With GGA-PBEsol, we obtain for NTa (space group #194) a density of states within about 0.2 eV of the Fermi energy of 0.250 states/eV per atom.
With GGA-PBE, we obtain for B1 CTi (remark: without LO-TO splitting) a maximum zone-center phonon frequency (no LO-TO splitting) of 513 cm⁻¹.